crystal & case & theory & remark & result \\
\hline
clean amorphous HfO$_2$ & reaction Hf(NMe2)4 → Hf(NMe2)3* + NMe2* (Hf(NMe2)4 = tetrakis(dimethylamido)hafnium) at a full inhibitor layer of butanethiol (bound by BuSH → C4H9S* + H*; 0.8 per nm²), 1.19 nm² cell & ωB97M-V//r2SCAN+rVV10 & not checked against measurements; an unconfirmed saddle; one patch of a glass that a learned potential made & transition-state energy referenced to the reactants at infinite separation -2.13 eV; E$_a$ from the adsorbed state 1.47 eV; TS energy on the inhibited surface relative to that on the uninhibited surface, each at its best site 1.65 eV \\
clean tungsten (110) surface & reaction HfCl4 → HfCl3* + Cl* at a full inhibitor layer of (3-aminopropyl)triethoxysilane (bound by APTES → SiC7H18NO2* + C2H5O*; 1.3 per nm²), 1.48 nm² cell & optB88-vdW//r2SCAN+rVV10 & not checked against measurements; from a constrained structure, not a true saddle; the inhibitors move aside, over an unknown barrier; the reference layer relaxed to a lower form; the top may be a constrained point on the way into the layer & transition-state energy referenced to the reactants at infinite separation 0.08 eV; TS energy on the inhibited surface relative to that on the uninhibited surface, each at its best site 2.52 eV \\